When a C atom occupying an O lattice site paired with a Ge atom occupying a Ga lattice site in monoclinic Ga<sub>2</sub>O<sub>3</sub> (net charge +1, O and Ga sites with O–Ga bond lengths of 1.84–1.94 Å (×3) and 1.84–1.87 Å (×4) respectively) is calculated with r2SCAN meta-GGA, the net Bader charge of one gallium atom located 3.8 Å from the centre of the defect is 1.89 e, the net Bader charge of one gallium atom located 3.9 Å from the centre of the defect is 1.92 e and the net Bader charge of one oxygen atom located 4.1 Å from the centre of the defect is -1.29 e. We ran DFT (PBEsol) on perovskite BaTiO<sub>3</sub> with 2 Nb substituting for Ti and 1 Ba vacancy per 8 formula units (lowest-energy config. found, stress = 0, SG Cm) (remark: not checked against measurements) and found that its wavenumber of the lowest-lying optic mode at the Brillouin-zone centre (39-atom cell, no LO–TO splitting) is 92 cm-1 and its highest Γ-point optical phonon frequency (39-atom cell, without LO-TO splitting) is 813 cm-1. We ran r2SCAN+rVV10 on Hf<sub>0.5</sub>Zr<sub>0.5</sub>O<sub>2</sub>:Ce (Pca2₁, Ce on 6.25% of cation sites) (zero stress, one Hf<sub>15</sub>Zr<sub>15</sub>Ce<sub>2</sub>O<sub>64</sub> special quasirandom structure (SQS)) and found that its average Born effective charge of Ce is 5.50 e, its average Born effective charge of Hf is 5.28 e, its average Born effective charge of Zr is 5.36 e and its average Born effective charge of O is -2.67 e. We ran r2SCAN meta-GGA on an H interstitial near the Al<sub>2</sub>O<sub>3</sub>/Al<sub>0.25</sub>Ga<sub>0.75</sub>N(0001) interface (a-Al<sub>2</sub>O<sub>3</sub>/Al<sub>0.25</sub>Ga<sub>0.75</sub>N(0001) (Ga face) interface 1, 3.8 Å into the a-Al<sub>2</sub>O<sub>3</sub>, 1 O bonded at q = +1, 2 Al bonded at q = -1) (remark: one site in one model; shallow levels aren't counted; its depth differs with its charge) and found that its charge state with minimum formation energy at the Al<sub>0.25</sub>Ga<sub>0.75</sub>N VBM is 1 e and its stable charge q at the Al<sub>0.25</sub>Ga<sub>0.75</sub>N conduction-band edge Fermi level position is -1 e. We ran r2SCAN + transition-state theory with r2SCAN vibrations on ZrSi<sub>2</sub> (No. 63) (exactly stoichiometric) (remark: this method missed its lab check on diffusion in compounds; a lower path may exist) and found that its E<sub>a</sub>(D<sub>f</sub>.u., ∥ a, 300 °C) for net transport of whole formula units, non-tracer is 4.74 eV, its log10[D<sub>f</sub>.u. (cm² s⁻¹)] for net mass transport, not tracer diffusion, at 100 °C, ∥ a is -63.0, its log10[D<sub>f</sub>.u. (cm² s⁻¹)] for net mass transport, not tracer diffusion, at 300 °C, ∥ a is -40.7, its log10[D<sub>f</sub>.u. (cm² s⁻¹)] for net mass transport, not tracer diffusion, at 400 °C, ∥ a is -34.5, its frequency factor D<sub>0</sub> for net diffusion of complete formula units along [100], not tracer diffusion is 8 cm²/s and its activation volume for net-transport (non-tracer) diffusion of whole formula units along the a axis is 1.51 atomic volumes. When a N-site vacancy paired with H in an interstitial position in sinoite (Si<sub>2</sub>N<sub>2</sub>O) (minimum-energy configuration at every charge state) is calculated with HSE06 hybrid DFT (remark: not checked against measurements), the formation enthalpy change ΔH<sub>f</sub> of the defect (q = -2, E<sub>F</sub> = E<sub>VBM</sub>) at -1.5% hydrostatic volumetric strain is 58 meV, the formation enthalpy change ΔH<sub>f</sub> of the defect (q = -2, E<sub>F</sub> = E<sub>VBM</sub>) at +1.5% hydrostatic volumetric strain is -43 meV, the formation enthalpy change of the defect in charge state -2 with -2% equibiaxial strain in the (001) plane, Fermi energy at the valence-band edge is -17 meV, the formation enthalpy change of the defect in charge state -2 with +2% equibiaxial strain in the (001) plane, Fermi energy at the valence-band edge is 20 meV, the formation energy relative to the unstrained crystal at -1% strain under [100] uniaxial stress, charge -2, Fermi energy at the valence band edge is 115 meV and the formation energy relative to the unstrained crystal at +1% strain under [100] uniaxial stress, charge -2, Fermi energy at the valence band edge is -126 meV. When ferroelectric orthorhombic (Pca2_1) ZrO<sub>2</sub>(111) sandwiched between short-circuited W(111) electrodes (6 cation planes thick, bcc W strained to fit the film, abrupt single-domain model, polarization counted from cubic fluorite, planes counted from the interface that the polarization points away from) is calculated with r2SCAN+rVV10 (remark: not checked against measurements; the electrode is strained by up to 7.2%), the local density of states at the Fermi energy in cation plane 1 is 0.086 per eV per cation, the local density of states at the Fermi energy in cation plane 2 is 0.0049 per eV per cation, the local density of states at the Fermi energy in cation plane 3 is 0.00033 per eV per cation, the local density of states at the Fermi energy in cation plane 4 is 0.00038 per eV per cation, the local density of states at the Fermi energy in cation plane 5 is 0.0061 per eV per cation and the local density of states at the Fermi energy in cation plane 6 is 0.11 per eV per cation. We ran r2SCAN + Boltzmann transport with a constant mean free path on LuAuIn (No. 189) (crystal structure from r2SCAN) (remark: this method missed its lab check; so anisotropic that a polycrystal's value can lie far from the mean) and found that its ordinary R<sub>H</sub> at 295 K (H ∥ a, low-field limit, negative if electron-like) is 2.74 ×10⁻¹⁰ m³/C, its low-field ordinary Hall coefficient R<sub>H</sub> at 295 K for B ∥ c is 51.1 ×10⁻¹⁰ m³/C and its ordinary Hall effect (OHE) coefficient averaged over orientations at 295 K (weak field, negative for electrons) is 18.9 ×10⁻¹⁰ m³/C. When an ordered monolayer of the silanetriol C8H20O3Si (O-H* + R-Si(OH)3 → O-Si(OH)2R* + H2O, R = octyl) on 4H-SiC(0001), with one OH on each top Si atom (4.07 molecules per nm², 1 per cell) is calculated with BEEF-vdW on rev-vdW-DF2 geometries (remark: not checked against measurements; on the hexagonally stacked one of this polytype's two terraces; the silanes aren't cross-linked), the energy change per molecule on reaction of the gas with the uncoated surface (negative if energy is released) is -0.45 eV. When gallium in place of an titanium atom in amorphous Ti<sub>42</sub>C<sub>17</sub>N<sub>41</sub> (averaged over sites) is calculated with PBEsol on r2SCAN geometries (remark: not checked against measurements; a learned potential made the glass; some hops differ from the host atom's; sites were chosen for an easy hop of the host's atom), the vacancy binding energy, E<sub>b</sub>, with a neighbouring Ti vacancy (positive if attractive) is 0.47 eV. We ran r2SCAN meta-GGA on RuAl (Pm-3m) (in biaxial tension in (100), equal strains in the plane, free along its normal) (remark: run without spin, though a magnetic state lies lower at the highest stress) and found that its minimum acoustic tensor eigenvalue ρv² under 8% biaxial strain is 57.0 GPa and its minimum acoustic tensor eigenvalue ρv² under 10% biaxial strain is 48.6 GPa. When near-interfacial V_O defect with one H atom added, a-Al<sub>2</sub>O<sub>3</sub> on a-InGa<sub>3</sub>Zn<sub>2</sub>O<sub>8</sub> (1.2 Å into the a-Al<sub>2</sub>O<sub>3</sub> from interface 1) is calculated with HSE06 hybrid DFT (remark: one site in one model), the net spin moment of the cell at charge 0 is 1 μB, the closest-neighbor bond length of the H atom, to Al, charge state 0 is 1.681 Å, the atomic charge of H in the intrinsic atomic orbital basis, charge state 0 is -0.22 e and the highest Hirshfeld atomic spin density, on Ga, q = 0 is 0.28 μB. We ran r2SCAN meta-GGA on an O atom (bonded to 3 In; 3.40 Å from the defect) at an O vacancy holding two H (charge +2; as one H on metal and a hydroxyl; the missing O was bonded to 4 In; nearest metals In at 2.1 Å, In at 2.3 Å, In at 2.6 Å, In at 2.6 Å and In at 3.3 Å) in amorphous In-Ga-Zn-O (In:Ga:Zn = 4:2:3) (remark: such values missed their lab check; a learned potential made the glass) and found that its C_Q(¹⁷O) is 4.42 MHz and its EFG tensor asymmetry is 0.26. When Sc/Ta co-substituted HfO<sub>2</sub> (monoclinic, P21/c) with cation fractions of 12.5% and 12.5%, respectively (zero stress, one Hf<sub>24</sub>Sc<sub>4</sub>Ta<sub>4</sub>O<sub>64</sub> special quasirandom structure (SQS)) is calculated with HSE06 on r2SCAN+rVV10 geometries (remark: not checked against measurements), the calculated energy gap (counting any defect levels) is 4.99 eV. We ran r2SCAN meta-GGA on the Σ97 (978)[11-2] symmetric tilt grain boundary in bcc W (remark: not checked against measurements) and found that its work of separation relative to the crystal's relaxed free surfaces is 5.09 J/m^2 and its work of cohesion of the perfect crystal across the grain-boundary planes is 7.84 J/m^2. We ran HISS on interstitial O in amorphous In-Zn oxide (In:Zn = 1:2) (at a site where it rests at charge 0 as a peroxide ion, with O bonded to In at 2.23 Å, In at 2.32 Å, and O bonded to In at 2.19 Å, In at 2.29 Å, In at 2.41 Å) (remark: a learned potential made the glass; not checked against measurements, and a related check on crystals missed; a single hole may be bound too weakly; one site in one model) and found that its effective two-electron correlation energy (U_eff) is -0.80 eV. When CH2F2 adsorbed on amorphous SiO2 with 4.1 OH per nm² (coverage 0.69 per nm², intact) is calculated with r2SCAN+rVV10 (remark: this method missed its lab check; one small patch, and a learned potential made the glass; the surface is metastable, as it has a lower form), the ΔE<sub>ads</sub> (negative means binding) is -0.51 eV. We ran RPBE//r2SCAN+rVV10 on the reaction B2H6(g) → BH3* + BH3(g) (dissociative adsorption) at the two atoms of one dimer (bare Si and bare Si) on Si(001)-(2×1):H with one Sb atom immediately below the reaction site, which is itself not part of the H coverage (periodic surface cell, 2.36 nm²) (remark: r2SCAN+rVV10 missed its lab check on barriers; the products lie above the transition state; the saddle covers only part of the step) and found that its activation energy from the adsorbed state is 0.82 eV, its energy of the transition state above the separated reactants is 0.99 eV and its energetic span δE, max(E<sub>j</sub> − E<sub>i</sub>) with state j after state i, desorption included is 1.13 eV. We ran r2SCAN meta-GGA on a free-standing [100] NW (diameter 0.65 nm) of Al<sub>3</sub>Ti (No. 139) (D022 structure, 8 atoms per repeat, as Al6Ti2, 300 K, current along the wire) (remark: not checked against measurements; magnetic here, unlike the bulk, perhaps spuriously; very sensitive to the Fermi level) and found that its ballistic Landauer conductance is 1.26 G₀, its ballistic Landauer conductance per cross-sectional area G/A is 0.299 ×10¹⁵ S/m², its ballistic G/A as a fraction of the bulk value is 0.542, its bulk-normalized conductivity (CRTA, same τ as bulk) is 0.494 and its majority-spin fraction of the ballistic conductance is 44 %. We ran r2SCAN + T-matrix and Boltzmann transport on a Fe atom occupying a Si lattice site in beta-Si<sub>3</sub>N<sub>4</sub> (charge state -1, 5 unpaired electrons, free-carrier scattering neglected, defect concentration 1 × 10²⁰ cm⁻³) (remark: this method missed its lab check on dopants that give free carriers; the defect's scattering is probably a little low; leaves out scattering by the defect's spin or reorientation; this method makes the pure crystal's conductivity far too high) and found that its lattice thermal conductivity perpendicular to the c axis at room temperature is 75.0 W/mK and its κ<sub>L</sub> ∥ c at room temperature is 134 W/mK. When the reaction OH* + ethanedithiol → C2H5S2* + H2O (ethanedithiol = 1,2-ethanedithiol) on OH-terminated amorphous HfO<sub>2</sub> (6.7 OH nm⁻²) (simulation cell cross-section 1.19 nm²) is calculated with r2SCAN+rVV10 (remark: one patch of a glass that a learned potential made), the d<sub>TS</sub>(H–O) of the bond formed in the reaction is 1.26 Å, the d<sub>TS</sub>(Hf–S) of the bond formed in the reaction is 2.77 Å, the S–H separation at the saddle point for the bond that breaks is 1.60 Å, the lower bound on the imaginary frequency of the transition state is 522 cm-1 and the zero-point energy difference between the transition state and the separated reactants is -0.02 eV. When 2H-WS<sub>2</sub> (P63/mmc) substitutionally doped with phosphorus to 7.7×10²⁰ cm⁻³ (2.08% of the sulfur sites) (periodically doped layered bulk, dopants neutral, r2SCAN+rVV10 cell kept as before doping) is calculated with r2SCAN+rVV10 (remark: not checked against measurements), the mean stress-free linear lattice strain is -0.162 %, the lattice strain Δc/c₀ at zero stress is -0.845 %, the lattice strain ε<sub>⊥c</sub> for an unconstrained cell is 0.180 %, the ratio of linear lattice strain to dopant concentration, ε/N is -2.11 Å3 and the calculated shift in band-gap energy when only the dopants' lattice strain is included is -0.046 eV. We ran HISS + transition-state theory with a kT/h prefactor on oxygen vacancy near the a-Al<sub>2</sub>O<sub>3</sub>/a-InGaZn<sub>4</sub>O<sub>7</sub> interface (2.1 Å into the amorphous Al2O3 from interface 2, total charge +1, reaction: H in the O vacancy → the vacancy + H on a nearby anion) (remark: one path at one site in one model; not checked against measurements) and found that its zero-point-corrected log10 of the reverse reaction rate in s⁻¹ at 125 °C is -1.4 and its zero-point-corrected log10 of the reverse reaction rate in s⁻¹ at 400 °C is 4.7. We ran a collision-limit estimate on ωB97M-V//PBE0-D3(BJ) on the gas-phase reaction LaCp2I → LaCp2 + I (remark: not checked against measurements) and found that its log10 of an upper bound on the high-pressure rate constant in s⁻¹ at 200 °C is -28.1, its log10 of an upper bound on the high-pressure rate constant in s⁻¹ at 300 °C is -20.5 and its log10 of an upper bound on the high-pressure rate constant in s⁻¹ at 400 °C is -15.1. When gaseous Ir(CO)(NO) (name: carbonyl(nitrosyl)iridium) is calculated with ωB97M-V//ωB97X-D3(BJ) (remark: not checked against measurements; unsure, as CCSD(T) disagrees; the double hybrid and the other functionals disagree), the adiabatic ionisation energy is 8.38 eV. We ran scalar-relativistic MP2 on a neutral Fe atom interacting with a neutral Tl atom in vacuum (zero of energy at infinitely separated atoms, lowest electronic state obtained) (remark: not checked against measurements; lacks spin-orbit coupling, which matters here) and found that its interaction potential at an internuclear distance of 1 Å is 182.5 eV, its interaction potential at an internuclear distance of 1.1 Å is 118.6 eV, its interaction potential at an internuclear distance of 1.2 Å is 78.50 eV, its interaction potential at an internuclear distance of 1.3 Å is 52.72 eV, its interaction potential at an internuclear distance of 2 Å is 2.152 eV and its interaction potential at an internuclear distance of 2.2 Å is 0.649 eV. When an isolated Cu adatom on Ta(110) with 25% Ni in the top layer is calculated with transition-state theory on PBEsol (remark: not checked against measurements; the added element's arrangement is assumed), the k<sub>hop</sub> per path along the easiest direction (T = 25 °C) is 100 s⁻¹, the k<sub>hop</sub> per path along the easiest direction (T = 100 °C) is 13000 s⁻¹, the k<sub>hop</sub> per path along the easiest direction (T = 250 °C) is 3.1e+06 s⁻¹ and the k<sub>hop</sub> per path along the easiest direction (T = 400 °C) is 6.5e+07 s⁻¹. We ran ωB97M-V//ωB97X-D3(BJ) on the gas-phase protolysis NiCp2 + N2H4 → Ni(NH2NH)Cp + CpH (remark: this method missed its lab check on activation energies) and found that its enthalpic barrier at 298 K from infinitely separated reactants along the singlet reaction path is 129.1 kJ/mol. When dissociation of adsorbed MoOI<sub>4</sub> into MoOI<sub>3</sub>* and I* on Si-terminated t-MoSi<sub>2</sub>(112) (tetragonal) is calculated with rev-vdW-DF2, the r(Mo···I) of the scissile bond in the transition structure is 3.51 Å, the ν<sub>imag</sub> of the transition state (magnitude, slab frozen) is 39 cm-1, the net atomic Bader charges summed over the adsorbate in the transition state is -1.75 e and the zero-point energy correction to the forward activation energy is 0.00 eV. When Ru(EtCp)2 adsorbed on Ru(0001) precovered with 3.8 NH per nm² (cell cross-section 1.59 nm^2) is calculated with rev-vdW-DF2, the shortest C–Ru bond length between adsorbate and surface is 2.35 Å, the shortest H–Ru bond length between adsorbate and surface is 1.93 Å, the maximum C-C bond length within the adsorbate is 1.53 Å, the largest Ru-C bond length inside the adsorbate is 2.24 Å and the length of the C–H bond in the adsorbed state is 1.16 Å. When Si<sub>3</sub>H<sub>8</sub>(a) → SiH<sub>3</sub>SiH<sub>2</sub>(a) + SiH<sub>3</sub>(a) on the (110) face of CsCl-prototype RuSi terminated by both Ru and Si is calculated with harmonic transition-state theory on rev-vdW-DF2 (remark: this method missed its lab check on barriers; a bond is so stretched that an adsorbate may be little more than its pieces; the barrier may be too low, as DFT didn't follow the whole path; it probably has a faster way to split), the log10(k<sub>rev</sub>/s⁻¹) at 300 °C, per site at unit coverages is 3.0. We ran r2SCAN+rVV10 on the short-circuited TaC(111)/wz-Al<sub>0.67</sub>Sc<sub>0.33</sub>N(0001)/TaC(111) heterostructure with each electrode terminated by its Ta plane (8-cation-layer monodomain film, minority cations ordered in zigzag chains, sharp interfaces, NaCl-type TaC electrodes strained to the film lattice, layer index increasing in the direction of the polarization) (remark: not checked against measurements) and found that its average Bader charge of the cations in cation plane 1 is 2.19 e, its average Bader charge of the cations in cation plane 2 is 2.22 e, its average Bader charge of the cations in cation plane 3 is 2.23 e, its average Bader charge of the cations in cation plane 4 is 2.23 e, its average Bader charge of the cations in cation plane 5 is 2.23 e and its average Bader charge of the cations in cation plane 6 is 2.23 e.